* BaCaAg4 in P6/mmm, spin-orbit: if heavy: linear response in r2SCAN electron-phonon coupling constant 0.22
* NiGaSi in F-43m: linear response in r2SCAN electron-phonon coupling constant 0.43
* δ′-LiAl3 in Pm-3m, spin-orbit: if heavy: linear response in r2SCAN electron-phonon coupling constant 0.38
* trigonal CuTi$_2$BSe$_2$ in P3m1, spin-orbit: if heavy: linear response in r2SCAN electron-phonon coupling constant 0.32